First-principles data

Task: estimate the r2SCAN meta-GGA result for a Ga atom (neighbours O at 1.87, 1.89 and 1.90 Å; H at 1.53 Å; nearest metal Ga at 3.04 Å; 1.53 Å from the defect) at interstitial H (charge -1; as H on metal; nearest metals Ga at 1.5 Å, Ga at 3.0 Å, Ga at 3.1 Å, Ga at 3.1 Å and Ga at 3.2 Å) in a-Ga$_2$O$_3$ (remark: such values missed their lab check; a learned potential made the glass; usually not the lowest form at this charge).
Answer: quadrupole coupling C_Q of ⁷¹Ga -32.9 MHz and field-gradient asymmetry η 0.10

Q: What does HSE06 on r²SCAN geometries give for a Ga atom (bonded to 5 O; 2.20 Å from the defect) at an O vacancy (charge +2; the missing O was bonded to 1 In, 1 Ga and 2 Zn; nearest metals Zn at 2.1 Å, Zn at 2.2 Å, Ga at 2.2 Å, In at 2.3 Å and Ga at 2.9 Å) in InGaZnO$_4$ (amorphous, quench rate = 3 K/ps) (remark: such values missed their lab check; a learned potential made the glass)?
A: The quadrupole coupling C_Q of ⁷¹Ga is 11.4 MHz.

Task: estimate the LAK on r²SCAN geometries result for a Ga atom (bonded to 4 O; to 5 O without the defect; 3.68 Å from the defect) at interstitial H (charge -1; as H on metal; nearest metals Ga at 1.6 Å, Ga at 2.9 Å, Ga at 3.1 Å, In at 3.2 Å and In at 3.2 Å) in amorphous phase of In-Ga-Zn-O with 1:4:1 cation stoichiometry (remark: such values missed their lab check; a learned potential made the glass; usually not the lowest form at this charge; includes a lasting rearrangement of the glass; the sign means little, as η is near 1).
Answer: quadrupole coupling C_Q of ⁷¹Ga -20.9 MHz

Q: What does r2SCAN meta-GGA give for a Ga atom (bonded to 5 O; 2.33 Å from the defect) at interstitial H (charge -1; as a hydroxyl; nearest metals Ga at 2.3 Å, In at 2.5 Å, In at 2.7 Å, In at 2.7 Å and In at 2.9 Å) in amorphous indium-gallium oxide (1:1 In:Ga) (remark: such values missed their lab check; a learned potential made the glass; metals trap two of the electrons, and in HSE06 such forms are almost never as stable as charge +1)?
A: The quadrupole coupling C_Q of ⁷¹Ga is -16.8 MHz and the field-gradient asymmetry η is 0.44.

Q: What does HSE06 on r²SCAN geometries give for a Ga atom (bonded to 5 O; 3.59 Å from the defect) at an O vacancy holding one H (charge +1; as H on metal; the missing O was bonded to 3 Ga; nearest metals Ga at 1.9 Å, Ga at 2.1 Å, Ga at 2.3 Å, In at 3.0 Å and Ga at 3.4 Å) in amorphous indium-gallium oxide (1:5 In:Ga) (remark: such values missed their lab check; a learned potential made the glass)?
A: The quadrupole coupling C_Q of ⁷¹Ga is -17.3 MHz.

Q: What does LAK on r²SCAN geometries give for a Ga atom (bonded to 4 O; 3.84 Å from the defect) at interstitial H (charge -1; as H on metal; nearest metals Zn at 1.6 Å, In at 1.9 Å, Ga at 2.8 Å, In at 2.9 Å and In at 2.9 Å) in amorphous phase of In-Ga-Zn-O with 1:2:1 cation stoichiometry (remark: such values missed their lab check; a learned potential made the glass; usually not the lowest form at this charge)?
A: The quadrupole coupling C_Q of ⁷¹Ga is 18.3 MHz.

Q: What does LAK on r²SCAN geometries give for a Ga atom (bonded to 4 O; 3.72 Å from the defect) at an O vacancy (charge 0; the missing O was bonded to 1 In and 2 Ga; nearest metals Ga at 1.4 Å, Ga at 2.0 Å, In at 2.1 Å, Ga at 3.4 Å and Ga at 3.4 Å) in amorphous indium-gallium oxide (1:2 In:Ga) (remark: such values missed their lab check; a learned potential made the glass; the sign means little, as η is near 1)?
A: The quadrupole coupling C_Q of ⁷¹Ga is 14.8 MHz.

Task: estimate the LAK on r²SCAN geometries result for a Ga atom (with a share of the trapped electrons; neighbours O at 1.84, 1.96 and 2.03 Å; nearest metal Zn at 2.53 Å; 1.61 Å from the defect) at an O vacancy (charge 0; the missing O was bonded to 1 In, 1 Ga and 1 Zn; nearest metals Zn at 1.5 Å, Ga at 1.6 Å, In at 2.5 Å, Ga at 3.1 Å and Ga at 3.1 Å) in amorphous phase of In-Ga-Zn-O with 1:3:2 cation stoichiometry (remark: such values missed their lab check; a learned potential made the glass).
Answer: quadrupole coupling C_Q of ⁷¹Ga -26.3 MHz and field-gradient asymmetry η 0.81

Task: estimate the HSE06 on r²SCAN geometries result for a Ga atom (bonded to 5 O; 2.97 Å from the defect) at interstitial H (charge -1; as H on metal; nearest metals In at 2.0 Å, Ga at 2.1 Å, In at 2.2 Å, Ga at 2.6 Å and Ga at 3.0 Å) in amorphous phase of In-Ga-Zn-O with 2:2:1 cation stoichiometry (remark: such values missed their lab check; a learned potential made the glass; usually not the lowest form at this charge; the sign means little, as η is near 1).
Answer: quadrupole coupling C_Q of ⁷¹Ga -7.1 MHz

Q: What does r2SCAN meta-GGA give for a Ga atom (bonded to 4 O at 1.84 to 2.00 Å) in amorphous phase of In-Ga-Zn-O with 2:3:1 cation stoichiometry (pristine structure from quench run 1) (remark: such values missed their lab check; a learned potential made the glass; the sign means little, as η is near 1)?
A: The quadrupole coupling C_Q of ⁷¹Ga is -18.1 MHz and the field-gradient asymmetry η is 0.96.

Task: estimate the r2SCAN meta-GGA result for a Ga atom (bonded to 4 O; 3.09 Å from the defect) at interstitial H (charge -1; as a hydroxyl; nearest metals In at 2.6 Å, In at 2.6 Å, Ga at 2.7 Å, Zn at 2.8 Å and In at 3.1 Å) in amorphous In-Ga-Zn oxide (In:Ga:Zn = 3:1:2) (remark: such values missed their lab check; a learned potential made the glass; it may ionize in a larger cell; metals trap two of the electrons, and in HSE06 such forms are almost never as stable as charge +1).
Answer: quadrupole coupling C_Q of ⁷¹Ga -17.2 MHz and field-gradient asymmetry η 0.52

Task: estimate the HSE06 on r²SCAN geometries result for a Ga atom (bonded to 4 O; to 5 O without the defect; 2.10 Å from the defect) at an O vacancy holding one H (charge +1; as H on metal; the missing O was bonded to 3 In and 1 Ga; nearest metals In at 2.1 Å, Ga at 2.1 Å, In at 2.4 Å, In at 2.6 Å and In at 3.3 Å) in amorphous indium-gallium oxide (2:1 In:Ga) (remark: such values missed their lab check; a learned potential made the glass).
Answer: quadrupole coupling C_Q of ⁷¹Ga 23.1 MHz

Task: estimate the HSE06 on r²SCAN geometries result for a Ga atom (bonded to 5 O at 1.85 to 2.09 Å) in amorphous In-Ga oxide (In:Ga = 3:1) (defect-free, quenched sample 3) (remark: such values missed their lab check; a learned potential made the glass).
Answer: quadrupole coupling C_Q of ⁷¹Ga -28.7 MHz

Q: What does HSE06 on r²SCAN geometries give for a Ga atom (bonded to 4 O at 1.82 to 1.86 Å) in amorphous gallium-zinc oxide (2:1 Ga:Zn) (pristine structure from quench run 2) (remark: such values missed their lab check; a learned potential made the glass)?
A: The quadrupole coupling C_Q of ⁷¹Ga is 7.8 MHz.

Q: What does r2SCAN meta-GGA give for a Ga atom (bonded to 4 O; 2.88 Å from the defect) at interstitial H (charge -1; as H on metal; nearest metals Zn at 1.6 Å, Zn at 1.8 Å, Ga at 2.8 Å, Ga at 2.9 Å and Ga at 3.1 Å) in amorphous gallium-zinc oxide (1:2 Ga:Zn) (remark: such values missed their lab check; a learned potential made the glass; usually not the lowest form at this charge)?
A: The quadrupole coupling C_Q of ⁷¹Ga is -10.3 MHz and the field-gradient asymmetry η is 0.29.

Q: What does HSE06 on r²SCAN geometries give for a Ga atom (with a share of the trapped electrons; neighbours O at 1.92, 1.93 and 1.94 Å; nearest metal Zn at 2.46 Å; 1.74 Å from the defect) at an O vacancy (charge 0; the missing O was bonded to 1 In, 1 Ga and 1 Zn; nearest metals Zn at 1.5 Å, Ga at 1.7 Å, In at 2.7 Å, Zn at 3.2 Å and Zn at 3.4 Å) in amorphous In-Ga-Zn oxide (In:Ga:Zn = 5:1:6) (remark: such values missed their lab check; a learned potential made the glass; it may ionize in a larger cell)?
A: The quadrupole coupling C_Q of ⁷¹Ga is -17.3 MHz and the field-gradient asymmetry η is 0.75.